First-principles data

[rev-vdW-DF2] cyclo[CH(SiI3)CHCHCHCH] adsorbed on Co/Si-terminated CoSi(100): nearest surface Co distance from adsorbate I = 2.60 Å, nearest surface Co distance from adsorbate C = 2.07 Å, nearest surface Si distance from adsorbate C = 2.32 Å, maximum I–Si bond distance in the adsorbate = 2.56 Å, Si–C bond length in the adsorbate = 1.90 Å, longest C-C bond length in the adsorbate = 1.54 Å
[rev-vdW-DF2] I_ad on Co(0001): nearest surface Co distance from adsorbate I = 2.62 Å
[rev-vdW-DF2] AlClI3 on the Al/Co-terminated (110) surface of CoAl (remark: some starts fell apart, so it may be short-lived): nearest surface Co distance from adsorbate I = 2.61 Å, nearest surface Al distance from adsorbate I = 3.04 Å, Al–Cl bond length in the adsorbate = 2.11 Å, maximum Al–I bond distance in the adsorbate = 2.72 Å